Crystal; System; Functional; Remark; Result
homogeneous gas-phase protolytic reaction between PtF6 and PH3 producing Pt(PH2)F5 and HF; -; CCSD(T)//ωB97X-D3(BJ); "the same calculation in ωB97M-V missed its lab check on transition metals' reaction enthalpies; a species has a lower, rearranged form; strong spin-orbit coupling is left out; a species is a high-lying triplet, not what would really form"; ΔH of reaction at 298 K -251.4 kJ/mol
homogeneous gas-phase protolytic reaction between WO(NH2)Cl3 and NH3 producing WO(NH2)2Cl2 and HCl; -; PW6B95-D3(BJ)//ωB97X-D3(BJ); the same calculation in ωB97M-V missed its lab check on transition metals' reaction enthalpies; ΔH of reaction at 298 K 12.6 kJ/mol
the gas-phase ligand exchange NbH3Cl2 + SiH4 → NbH4Cl + SiH3Cl; -; ωB97M-V//ωB97X-D3(BJ); not checked against measurements; "ΔH of reaction at 298 K 120.5 kJ/mol; free enthalpy of reaction ΔrG at 100 °C and 1 bar 111.9 kJ/mol; free enthalpy of reaction ΔrG at 200 °C and 1 bar 109.3 kJ/mol; free enthalpy of reaction ΔrG at 300 °C and 1 bar 106.7 kJ/mol; free enthalpy of reaction ΔrG at 400 °C and 1 bar 104.0 kJ/mol"
gas-phase silylation YCp3 + SiH4 → Y(SiH3)Cp2 + CpH; -; ωB97M-V//ωB97X-D3(BJ); not checked against measurements; "ΔH of reaction at 298 K 171.2 kJ/mol; free enthalpy of reaction ΔrG at 100 °C and 1 bar 138.6 kJ/mol; free enthalpy of reaction ΔrG at 200 °C and 1 bar 130.7 kJ/mol; free enthalpy of reaction ΔrG at 300 °C and 1 bar 123.0 kJ/mol; free enthalpy of reaction ΔrG at 400 °C and 1 bar 115.5 kJ/mol"
gas-phase reaction Ru(CH2CHCH2)2(COD) + Al(CH3)3 → Ru(CH2CHCH2)(CH3)(COD) + Al(CH2CHCH2)(CH3)2; cod: 1,5-cyclooctadiene; PBE0-D3(BJ)//ωB97X-D3(BJ); not checked against measurements; ΔH of reaction at 298 K 119.9 kJ/mol
homogeneous gas-phase protolytic reaction between Hf(OH)3Cl and H2O producing Hf(OH)4 and HCl; -; r²SCAN-D4//ωB97X-D3(BJ); the same calculation in ωB97M-V missed its lab check on transition metals' reaction enthalpies; ΔH of reaction at 298 K 41.7 kJ/mol
gas-phase ligand-exchange reaction HfHCl3 + BH3 → HfH2Cl2 + BH2Cl; -; CCSD(T)//ωB97X-D3(BJ); not checked against measurements; ΔH of reaction at 298 K 116.3 kJ/mol
gas-phase protolysis Ni(CH2CHCH2)Cp + CH3CH2OH → Ni(CH3CH2O)Cp + CH3CHCH2; -; ωB97M-V//ωB97X-D3(BJ); this method missed its lab check on transition metals' reaction enthalpies; "ΔH of reaction at 298 K 9.6 kJ/mol; free enthalpy of reaction ΔrG at 100 °C and 1 bar -5.9 kJ/mol; free enthalpy of reaction ΔrG at 200 °C and 1 bar -9.3 kJ/mol; free enthalpy of reaction ΔrG at 300 °C and 1 bar -12.5 kJ/mol; free enthalpy of reaction ΔrG at 400 °C and 1 bar -15.5 kJ/mol"
gas-phase abstraction Rh(MeCp)(chd) + CH3 → Rh(cyclo[CH2CHCHCHCHCH])(MeCp) + CH4; chd: 1,3-cyclohexadiene; ωB97M-V//ωB97X-D3(BJ); this method missed its lab check on transition metals' reaction enthalpies; "ΔH of reaction at 298 K -100.5 kJ/mol; free enthalpy of reaction ΔrG at 100 °C and 1 bar -102.4 kJ/mol; free enthalpy of reaction ΔrG at 200 °C and 1 bar -102.6 kJ/mol; free enthalpy of reaction ΔrG at 300 °C and 1 bar -102.7 kJ/mol; free enthalpy of reaction ΔrG at 400 °C and 1 bar -102.7 kJ/mol"
gas-phase abstraction Rh(MeCp)(chd) + F → Rh(cyclo[CH2CHCHCHCHCH])(MeCp) + HF; chd: 1,3-cyclohexadiene; PBE0-D3(BJ)//ωB97X-D3(BJ); the same calculation in ωB97M-V missed its lab check on transition metals' reaction enthalpies; ΔH of reaction at 298 K -213.3 kJ/mol
gas-phase abstraction Rh(Me-amd)(CO)2 + NH2 → Rh(CH3NC(CH2)NCH3)(CO)2 + NH3; Me-amd: N,N'-dimethylacetamidinate; ωB97M-V//ωB97X-D3(BJ); this method missed its lab check on transition metals' reaction enthalpies; "ΔH of reaction at 298 K -42.6 kJ/mol; free enthalpy of reaction ΔrG at 100 °C and 1 bar -41.4 kJ/mol; free enthalpy of reaction ΔrG at 200 °C and 1 bar -41.6 kJ/mol; free enthalpy of reaction ΔrG at 300 °C and 1 bar -41.8 kJ/mol; free enthalpy of reaction ΔrG at 400 °C and 1 bar -42.2 kJ/mol"
gas-phase abstraction Si(CH3)3(N(CH3)2) + Cl → Si(CH3)3(N(CH2)(CH3)) + HCl; -; PBE0-D3(BJ)//ωB97X-D3(BJ); -; ΔH of reaction at 298 K -58.3 kJ/mol
homogeneous gas-phase protolytic reaction between SiH2ClCH3 and H2 producing SiH3Cl and CH4; -; PW6B95-D3(BJ)//ωB97X-D3(BJ); -; ΔH of reaction at 298 K -7.4 kJ/mol
gas-phase ligand-exchange reaction TaH3(CH3O)2 + BH3 → TaH4(CH3O) + BH2OCH3; -; PBE0-D3(BJ)//ωB97X-D3(BJ); not checked against measurements; ΔH of reaction at 298 K 49.1 kJ/mol
gas-phase reaction Mo(N(CH3)2)4 + C6H5OH → Mo(OC6H5)(N(CH3)2)3 + HN(CH3)2; "second reactant: a molecular model of a phenolic hydroxyl; surface modeled: an oxidised carbon mask, or a resist"; PW6B95-D3(BJ)//ωB97X-D3(BJ); not checked against measurements; ΔH of reaction at 298 K -29.4 kJ/mol
bimolecular gas-phase abstraction step OH + SiCl(CH3)3 → H2O + SiCl(CH2)(CH3)2; -; r²SCAN-D4//ωB97X-D3(BJ); -; ΔH of reaction at 298 K -70.7 kJ/mol
gas-phase protolysis Pt(CH3)2(cod) + CH3SH → Pt(CH3S)(CH3)(cod) + CH4; cod: 1,5-cyclooctadiene; ωB97M-V//ωB97X-D3(BJ); this method missed its lab check on transition metals' reaction enthalpies; "ΔH of reaction at 298 K -101.4 kJ/mol; free enthalpy of reaction ΔrG at 100 °C and 1 bar -88.0 kJ/mol; free enthalpy of reaction ΔrG at 200 °C and 1 bar -84.0 kJ/mol; free enthalpy of reaction ΔrG at 300 °C and 1 bar -79.9 kJ/mol; free enthalpy of reaction ΔrG at 400 °C and 1 bar -75.7 kJ/mol"
gas-phase insertion reaction of SiHCl with BBr3 giving BBr2SiHBrCl; -; ωB97M-V//ωB97X-D3(BJ); -; "ΔH of reaction at 298 K -195.5 kJ/mol; free enthalpy of reaction ΔrG at 100 °C and 1 bar -137.7 kJ/mol; free enthalpy of reaction ΔrG at 200 °C and 1 bar -121.1 kJ/mol; free enthalpy of reaction ΔrG at 300 °C and 1 bar -104.6 kJ/mol; free enthalpy of reaction ΔrG at 400 °C and 1 bar -88.0 kJ/mol"
the gas-phase ligand exchange RhCl3 + SiH(CH3)3 → RhHCl2 + SiCl(CH3)3; -; ωB97M-V//ωB97X-D3(BJ); "not checked against measurements; a ground state's spin is unsure"; "ΔH of reaction at 298 K -139.0 kJ/mol; free enthalpy of reaction ΔrG at 100 °C and 1 bar -145.0 kJ/mol; free enthalpy of reaction ΔrG at 200 °C and 1 bar -146.8 kJ/mol; free enthalpy of reaction ΔrG at 300 °C and 1 bar -148.7 kJ/mol; free enthalpy of reaction ΔrG at 400 °C and 1 bar -150.6 kJ/mol"
the gas-phase silylation RuF5 + SiH2Cl2 → Ru(SiHCl2)F4 + HF; -; PBE0-D3(BJ)//ωB97X-D3(BJ); "not checked against measurements; a species has a lower, rearranged form"; ΔH of reaction at 298 K -164.4 kJ/mol
Al(N(CH3)2)3 + H → Al(CH3NCH2)(N(CH3)2)2 + H2 (gas-phase abstraction); -; ωB97M-V//ωB97X-D3(BJ); -; "ΔH of reaction at 298 K -54.3 kJ/mol; free enthalpy of reaction ΔrG at 100 °C and 1 bar -68.8 kJ/mol; free enthalpy of reaction ΔrG at 200 °C and 1 bar -73.1 kJ/mol; free enthalpy of reaction ΔrG at 300 °C and 1 bar -77.5 kJ/mol; free enthalpy of reaction ΔrG at 400 °C and 1 bar -82.1 kJ/mol"
reaction of Sn(N(CH3)2)4 with Si2H6 in the gas phase to give SnH(N(CH3)2)3 and CH3N(CH3)SiH2SiH3; -; r²SCAN-D4//ωB97X-D3(BJ); not checked against measurements; ΔH of reaction at 298 K -37.3 kJ/mol
homogeneous gas reaction MoOCl4 + H2S → Mo(OH)(SH)Cl4 (addition route); -; PBE0-D3(BJ)//ωB97X-D3(BJ); not checked against measurements; ΔH of reaction at 298 K 66.6 kJ/mol
the gas-phase protolysis Sn(CH3)4 + HCl → Sn(CH3)3Cl + CH4; -; PBE0-D3(BJ)//ωB97X-D3(BJ); -; ΔH of reaction at 298 K -131.0 kJ/mol